Simulation summary

At the r2SCAN on r2SCAN+rVV10 geometries level, intact adsorbed SiH2Cl2 on (NH2 + H)/Si(100)-(2×1) (one pair per dimer, all NH2 on one side of the row) (surface concentration Γ = 0.85 nm⁻²) (remark: at best metastable, as a reacted form is lower) shows a shift of the vacuum level by the adsorbate (relative to the adsorbate-free surface) of 0.64 eV.
At the r2SCAN+rVV10 level, the reaction SiH2Cl2(g) → SiHCl2* + H* (dissociative adsorption) at the two atoms of one dimer (bare Ge and bare Ge) on biaxially strained (−1.5%) clean Ge(001)-(2×1) (2.48 nm² surface cell) (remark: this method missed its lab check on barriers) shows an activation barrier (from the adsorbed state) of 0.52 eV, a transition-state energy (relative to the separated reactants) of 0.09 eV, a reverse barrier of 1.76 eV and an overall barrier (largest rise from any state to a later one) of 0.52 eV.
At the RPBE//rev-vdW-DF2 level, an adlayer of atomic Br on Si-terminated TaSi2(10-12) (1.53 nm² cell) (remark: not checked against measurements; the surface itself rearranges) shows a mean formation energy per adsorbate (7.9 per nm², against Br2(g)) of -1.21 eV and a mean formation energy per adsorbate (9.2 per nm², against Br2(g)) of -1.02 eV.
At the r2SCAN level, an O atom (bonded to 2 In, 1 Ga and 1 Zn; 3.24 Å from the defect) at interstitial H (charge -1; as H on metal; nearest metals Zn at 1.5 Å, Ga at 2.5 Å, Ga at 2.7 Å, In at 2.9 Å and Ga at 3.0 Å) in amorphous InGaZnO4 (cooled at 3 K/ps) (remark: such values missed their lab check; a learned potential made the glass; usually not the lowest form at this charge; includes a lasting rearrangement of the glass) shows a quadrupole coupling C_Q of ¹⁷O of 2.16 MHz and a field-gradient asymmetry η of 0.38.
According to HSE06, a Ti dopant on a Mg site in magnesium oxide (Fm-3m, #225) (energetically preferred configuration in each charge state) (remark: the supercell may bias an open shell's anisotropy; not checked against measurements) has a lowest principal value of the elastic dipole (positive if it expands the crystal) (charge +1, Fermi level at the valence band top) of 0.9 eV, a middle principal value of the elastic dipole (positive if it expands the crystal) (charge +1, Fermi level at the valence band top) of 2.8 eV and a highest principal value of the elastic dipole (positive if it expands the crystal) (charge +1, Fermi level at the valence band top) of 2.8 eV.
According to r2SCAN+rVV10, the band of the N-H stretch of hydrogen-bonded NH bonded to two Si (2 modes per cell) on amorphous Si3N4 with 4.3 NH2 and 4.3 NH per nm² (1.2 nm² cell) (remark: one small patch, and a learned potential made the glass) has a mean length of the stretching bonds of 1.015 Å, a Cartesian force constant between the bond's two atoms (along the bond) of 39.7 eV/Å² and a hydrogen-bond length from H to N of 2.07 Å.
According to r2SCAN+rVV10, the reaction MoCl5 → MoCl4* + Cl* at a full inhibitor layer of imidazole (bound by imidazole → C3H3N2* + ½ H2; 5.9 per nm²) on clean Mo(110) (1.54 nm² supercell) has a Bader charge of the reacting Cl atom at the transition state of -0.66 e.
According to ωB97M-V//ωB97X-D3(BJ), the homogeneous gas reaction in which CuCl oxidatively adds N2H4 to afford Cu(NH2)2Cl (remark: spin-contaminated) has a Eckart tunneling factor at the highest transition state (100 °C) of 1.2, a Eckart tunneling factor at the highest transition state (200 °C) of 1.1, a Eckart tunneling factor at the highest transition state (300 °C) of 1.1 and a Eckart tunneling factor at the highest transition state (400 °C) of 1.1.
At the r2SCAN level, wurtzite-structure AlN containing 8.33 at.% zinc and 8.33 at.% silicon relative to total cations (Al40Zn4Si4N48 SQS (one configuration), (0001) film strained biaxially by 0%, homogeneous +P to -P or reverse switching through the layered hexagonal structure) (remark: the same calculation in r2SCAN+rVV10 missed its lab check; real films switch at far lower fields) shows an intrinsic coercive field from the path's steepest slope (forward) of 39.1 MV/cm and an intrinsic coercive field from the path's steepest slope (backward) of 39.9 MV/cm.
According to ωB97M-V//ωB97X-D3(BJ), the gas-phase dissociative ionization e⁻ + C4F10 → n-C3F7⁺ + CF3 + 2 e⁻ (parent molecule: decafluorobutane) has a thermochemical threshold energy at 0 K of 12.97 eV.
According to transition-state theory on r2SCAN+rVV10, HfCl4 adsorbed on a full inhibitor layer of butanal (bound by butanal → C4H7O* + ½ H2; 3.8 per nm²) on clean Ru(0001) (1.57 nm² supercell) (remark: not checked against measurements; it binds more strongly between the inhibitors; with estimated vibrations) has a Arrhenius activation energy of molecular desorption (250 °C) of 0.37 eV, a log10 of the prefactor of molecular desorption in s⁻¹ (250 °C) of 16.5, a log10 of the rate constant of molecular desorption in s⁻¹ (150 °C) of 12.1 and a log10 of the rate constant of molecular desorption in s⁻¹ (250 °C) of 12.9.
According to r2SCAN+rVV10, hydroxylated α-Al2O3(0001) (15.3 nm⁻² bridging OH) with 5.1 nm⁻² of the OH exchanged for Br (1.37 nm² surface cell) (remark: a rebuilt layer, which a real surface needn't reach) has a mean Bader charge before the modification (surface Al bonded to 1 Br of the added atoms) of 2.60 e, a mean Bader charge after the modification (surface Al bonded to 1 Br of the added atoms) of 2.55 e, a mean length of the intact back bonds to O before the modification (surface Al bonded to 1 Br of the added atoms) of 1.884 Å and a mean length of the intact back bonds to O after the modification (surface Al bonded to 1 Br of the added atoms) of 1.823 Å.
At the RPBE level, atomic H adsorbed on TiN(111), with a full layer of F in the places of the next N (at an adsorbate coverage of 1.08 per square nanometre) (remark: not checked against measurements; an idealized termination; a bond of the surface opens) shows an adsorption energy (negative if bound) of -1.13 eV and an adsorption energy (against half a free H2 molecule) of 1.16 eV.
According to r2SCAN, Ti hopping between interstitial positions in monoclinic zirconia (path: the lowest for long-range travel along one line, charge +4) (remark: a rival form or path lies close; not checked against measurements) has a migration barrier at a hydrostatic volume change of -1.5% of 2.284 eV, a migration barrier at -2% biaxial strain in the (001) plane of 2.176 eV and a migration barrier at -1% strain under uniaxial stress along [100] of 2.182 eV.
According to r2SCAN with spin–orbit coupling + Boltzmann transport with a constant mean free path, ZrTiAs (I4/mmm) (r2SCAN structure) (remark: the same calculation in r2SCAN missed its lab check; so anisotropic that a polycrystal's value can lie far from the mean) has an apparent carrier density from the size of the mean Hall coefficient at 295 K of 0.726 ×10²² cm⁻³ and a Hall mobility at 295 K per nm of mean free path of 4.86 cm²/(V s).
According to r2SCAN+rVV10, interstitial F at the coincidence interface of Pnma NiSi(010) with two sheets of graphene (most stable site, one solute atom per 1.13 nm², matched at 4:21 surface cells, rotated by 12.6°, graphene strained by 2.4% and 1%) (remark: an idealized interface, with no sites tried inside the graphene) has a shortest F-Si distance from the solute of 1.60 Å, a Bader charge of the F solute of -0.92 e and a Voronoi volume of the F solute of 18.2 Å³.
At the a collision-limit estimate on CCSD(T)//PBE0-D3(BJ) level, the gas-phase reaction AlMe2(dmp) → AlMe2 + dmp (dmp: 3-dimethylaminopropyl) (remark: not checked against measurements) shows a log10 of an upper bound on the high-pressure rate constant in s⁻¹ (200 °C) of -26.7, a log10 of an upper bound on the high-pressure rate constant in s⁻¹ (300 °C) of -18.4 and a log10 of an upper bound on the high-pressure rate constant in s⁻¹ (400 °C) of -12.6.
At the ωB97M-V/SMD//B3LYP-D4 with no outer waters level, [GeCl3(OH)] in aqueous solution (tetrahedral geometry, singlet state) shows a HOMO energy of -11.720 eV, a LUMO energy (may be a diffuse state) of -0.159 eV, a continuum solvation energy of -21.8 kJ/mol and a dipole moment of 2.33 D.
At the r2SCAN+rVV10 level, the reaction OH* + PhCOOH → C7H5O2* + H2O (PhCOOH = benzoic acid) on a-SiO2 with a surface OH coverage of 4.1 per nm² (1.45 nm² supercell) (remark: one patch of a glass that a learned potential made; the slab has a lower form) shows a length of the new Si-O bond in the product of 1.63 Å.
According to PBEsol on r2SCAN+rVV10 geometries, Ta in place of Al at the 180° domain wall on (10-10) in wurtzite AlN (the zigzag inversion boundary IDB*, charge +2, one defect per 185 Å² of wall, wall moving held flat) (remark: not checked against measurements; uncorrected for its images' field, which can attract the wall) has a barrier for the wall to step through the defect (easier direction) of 4.763 eV, a barrier for the wall to step through the defect (harder direction) of 4.925 eV, a highest overall climb for the wall to pass the defect (easier direction) of 5.709 eV and a highest overall climb for the wall to pass the defect (harder direction) of 5.709 eV.
According to r2SCAN, amorphous In-Ga-Zn-O (In:Ga:Zn = 1:1:2) (remark: a learned potential made the glass) has a share of Zn atoms with coordination number 3 of 3 %, a share of Zn atoms with coordination number 4 of 81 %, a share of Zn atoms with coordination number 5 of 16 % and a share of Zn atoms with coordination number 6 of 0 %.
At the rev-vdW-DF2 level, the dissociation of adsorbed SiH2SiH2 into 2 adsorbed SiH2 on Ru/Si-terminated CsCl-type RuSi(110) (remark: this method missed its lab check; a bond is so stretched that an adsorbate may be little more than its pieces) shows an activation barrier from the adsorbed reactant of 0.72 eV.
At the HSE06 level, a vacancy on the C sublattice complexed with a vacancy on the C sublattice in 4H-silicon carbide (4H polytype, charge -1, spin 1/2, on the quasi-cubic site of C and the quasi-cubic site of C, about C1 symmetry, nucleus: C with 4 Si at 1.87 to 1.89 Å, 4.83 Å from the atom with the most spin) shows a principal ¹³C hyperfine value (smallest in size) of 21.8 MHz, a principal ¹³C hyperfine value (middle in size) of 21.9 MHz, a principal ¹³C hyperfine value (largest in size) of 32.9 MHz and a core-polarization part of the isotropic ¹³C hyperfine coupling of -3.35 MHz.
At the r2SCAN+rVV10 level, the polar Pca2₁ phase of HfO2 with 18.8 cat.% Sn (fully relaxed, one Hf26Sn6O64 special quasirandom structure (SQS), single-domain, x_1 along the long axis and x_3 along P, with P referenced to fluorite) (remark: not checked against measurements) shows a piezoelectric constant d33,f of a clamped film (along c) of -6.62 pm/V.
At the rev-vdW-DF2 level, metal–ligand bond scission on Ir(111) (Ir(cyclo[C(CHCH3)CHCHCHCH])(cod)* → Ir(cod)* + cyclo[C(CHCH3)CHCHCHCH]*) (cod: 1,5-cyclooctadiene) shows a Ir-C distance in the transition state (breaking bond) of 2.54 Å, a magnitude of the transition state's imaginary frequency (rigid slab) of 203 cm-1, a net Bader charge on the adsorbate in the transition state of 0.06 e and a zero-point correction to the forward barrier of -0.06 eV.
According to r2SCAN-D4//ωB97X-D3(BJ), the EI fragmentation ScH2(NH2) + e⁻ → [NH2]⁺ + ScH2 + 2e⁻ (gas phase) (remark: not checked against measurements) has a thermochemical threshold energy at 0 K of 15.33 eV.
At the unimolecular rate theory on PBE0-D3(BJ) level, gaseous HMe-amd (10 Pa in 100 Pa of N2, HMe-amd: N,N'-dimethylacetamidine) (remark: the same calculation in ωB97M-V missed its lab check on main-group rates; faster routes may be missing) shows a log10 of an upper bound on the total one-step unimolecular decomposition rate in s⁻¹ (100 °C) of -25.4, a log10 of an upper bound on the total one-step unimolecular decomposition rate in s⁻¹ (200 °C) of -15.9, a log10 of an upper bound on the total one-step unimolecular decomposition rate in s⁻¹ (300 °C) of -9.8, a log10 of an upper bound on the total one-step unimolecular decomposition rate in s⁻¹ (400 °C) of -5.5 and a temperature at which an upper bound on the total one-step unimolecular decomposition rate reaches 0.01 s⁻¹ of 510 °C.
According to optB88-vdW//rev-vdW-DF2, Al(CH3)3Cl* dissociation into Al(CH3)2Cl* and CH3* on the Al/Co-terminated CoAl(110) surface (remark: this method puts whole depositions too far uphill) has a reaction energy (each species adsorbed separately) of -0.93 eV.
At the RPBE//rev-vdW-DF2 level, the reaction acac* → CH3C(O)CHC(CH2)O* + H* on Si-terminated IrSi(011) (axes b < a < c) (acac: acetylacetonate) shows an activation barrier from the adsorbed reactant of 0.20 eV.
According to LDA on r2SCAN geometries, the coherent twin boundary through the cations on (111) in ScN (Fm-3m) (remark: not checked against measurements) has a fault energy of 890 mJ/m².
At the r2SCAN on r2SCAN+rVV10 geometries level, a slab model of the orthorhombic Pca21 HfO2 (001) surface (free-standing, 6 cation layers) (1×2 slab, polar c axis, OH⁻ and H⁺ adsorbed on the positive and negative faces respectively (2 each), 2 Sc-for-Hf substitution and 1 O vacancy, counts per 52 Å² cell, dopants mid-slab) (remark: not checked against measurements; sensitive to the arrangement of H; its sign can depend on which middle layer the dopants took) shows a change on doping in the vacuum-level step (polarization's positive face minus polarization's negative face) of -1.46 eV.
According to r2SCAN+rVV10, trimethoxy(propyl)silane adsorbed on a-HfO2 with a surface OH coverage of 6.7 per nm² (1.19 nm² supercell) (remark: not checked against measurements; one patch of a glass that a learned potential made) has a molecular adsorption energy (negative if bound) of -1.54 eV.